First-principles data

We ran HSE06+D3(BJ)//r2SCAN+rVV10 on a 6-atom cobalt nucleus on the clean monoclinic ZrO2(-111) surface (most favorable adsorption geometry found, cluster unreacted with the surface) (remark: the same calculation in r2SCAN+rVV10 missed its lab check) and found that its average binding energy per atom of the supported cluster, free-atom reference (positive = bound) is 2.50 eV and its energy cost of dividing into two surface-bound clusters with 4 and 2 atoms is 1.41 eV.
We ran HSE06+D3(BJ)//r2SCAN+rVV10 on a 4-atom tungsten cluster on the bare (110) surface of rutile TiO2 (most favorable adsorption geometry found, cluster unreacted with the surface) (remark: the same calculation in r2SCAN+rVV10 missed its lab check; the program warned about an electronic state; depends on the slab's thickness) and found that its average binding energy per atom of the supported cluster, free-atom reference (positive = bound) is 5.29 eV.
We ran PBEsol on Mn_2 on clean Si(100)-p(2×2) with buckled dimers (most favorable adsorption geometry found, cluster unreacted with the surface) (remark: the same calculation in r2SCAN+rVV10 missed its lab check) and found that its average binding energy per atom of the supported cluster, free-atom reference (positive = bound) is 3.44 eV.
We ran PBEsol on the In_4 cluster on α-cristobalite SiO2(101) (2.4 OSiMe3/nm², 2.4 OH/nm²) (most favorable adsorption geometry found, cluster unreacted with the surface) (remark: the same calculation in r2SCAN+rVV10 missed its lab check; may include a change of the surface itself; an atom lies within the surface; the flat form isn't level) and found that its average binding energy per atom of the supported cluster, free-atom reference (positive = bound) is 1.44 eV and its energy cost of dividing into two surface-bound clusters with 2 and 2 atoms is 2.27 eV.
We ran PBEsol on a 6-atom tin nucleus on the surface of monolayer MoSe2 (most favorable adsorption geometry found, cluster unreacted with the surface) (remark: the same calculation in r2SCAN+rVV10 missed its lab check; the program warned about an electronic state) and found that its average binding energy per atom of the supported cluster, free-atom reference (positive = bound) is 2.97 eV.
We ran PBEsol on Nb_2 adsorbed on pristine β-Mo2N(001) (most favorable adsorption geometry found, cluster unreacted with the surface) (remark: the same calculation in r2SCAN+rVV10 missed its lab check; rests on an intact structure that is metastable against reacting with the surface; the program warned about an electronic state) and found that its average binding energy per atom of the supported cluster, free-atom reference (positive = bound) is 6.37 eV.
When a 6-atom iron nucleus on the surface of monolayer MoTe2 (most favorable adsorption geometry found, cluster unreacted with the surface) is calculated with HSE06+D3(BJ)//r2SCAN+rVV10 (remark: the same calculation in r2SCAN+rVV10 missed its lab check; a larger cell may hold a lower, longer shape; the flat form isn't level), the average binding energy per atom of the supported cluster, free-atom reference (positive = bound) is 2.02 eV.
When cluster of 3 Sn atoms on Pt(111) (most favorable adsorption geometry found, cluster unreacted with the surface) is calculated with PBEsol (remark: the same calculation in r2SCAN+rVV10 missed its lab check; the program warned about an electronic state), the average binding energy per atom of the supported cluster, free-atom reference (positive = bound) is 5.23 eV.